Simulation summary

near-interface Ge dangling-bond defect backed by one Ge and two Si at SiO2 on relaxed Si0.75Ge0.25(001), 1.4 Å from interface 1 on the Si0.75Ge0.25 side / HSE06 hybrid DFT (remark: one site in one model; this method missed its lab check) / A_iso(73Ge) of the atom with the highest spin population, q = 0: -151.9 MHz
Ge dangling bond back-bonded to three Ge atoms near the Al2O3/Ge(001) interface, at a depth of 0.5 Å in Ge, measured from interface 2 between its lower (001) face and Al2O3 / HSE06 hybrid DFT (remark: one site in one model; this method missed its lab check) / A_iso(73Ge) of the atom with the highest spin population, q = 0: -263.5 MHz
a Ge dangling bond (backed by two Si and one Ge) near the interface of SiO2 on relaxed Si0.5Ge0.5(001), 0.5 Å into the Si0.5Ge0.5 from interface 2 / HSE06 hybrid DFT (remark: one site in one model; this method missed its lab check) / A_iso(73Ge) of the atom with the highest spin population, q = 0: -165.6 MHz
V_Si near the fully strained Si0.5Ge0.5/Si(001) heterointerface, Si0.5Ge0.5 side of interface 1, d = 4.9 Å, NN = 2 Ge + 2 Si / HSE06 hybrid DFT (remark: one site in one model; this method missed its lab check) / A_iso(73Ge) of the atom with the highest spin population, q = -1: -192.2 MHz
H interstitial close to the Ge(001)/GeO2 interface, amorphous GeO2 layer, 2.4 Å away from interface 1, bonded to 1 oxygen atom(s) when the charge is +1 and 1 when it is -1 / HSE06 hybrid DFT (remark: one site in one model; the H stays a proton, with its electrons on the stack's own atoms; this method missed its lab check) / A_iso(73Ge) of the atom with the highest spin population, q = 0: -161.3 MHz
a Ge dangling bond (backed by two Ge and one Si) near the interface of SiO2 on relaxed Si0.25Ge0.75(001), 0.5 Å into the Si0.25Ge0.75 from interface 2 / HSE06 hybrid DFT (remark: one site in one model; this method missed its lab check) / A_iso(73Ge) of the atom with the highest spin population, q = 0: -166.3 MHz